Crystal  Space group  Method  Remark  Net moment [μB per atom]
Rh3S8  R-3  r2SCAN  -  0.00
tetragonal In₂Au₄Na  I4/mcm, no. 140  r2SCAN  -  0.00
monoclinic Nb₃InO₉  P2₁/m, no. 11  r2SCAN  -  0.00
YAgAl2  Cmcm  r2SCAN  -  0.00
rhombohedral La₂O  R3̄m, no. 166  r2SCAN+rVV10  the magnetic order is undecided  0.05
LiAuBi  F-43m  r2SCAN  -  0.00
tetragonal CaGeTe₂  P4/mmm, no. 123  r2SCAN  -  0.00
rhombohedral Ta₂BC  R3̄m, no. 166  r2SCAN  -  0.00
gamma-Li₃PS₄  -  r2SCAN+rVV10  -  0.00
rhombohedral Bi₂Sb₂Se₃  R3̄m, no. 166  r2SCAN+D4  -  0.00
hexagonal Nb₇Li₃O₁₉  P6₃/m, no. 176  r2SCAN+rVV10  -  0.00
SiNCl  Pca21  optB86b-vdW  -  0.00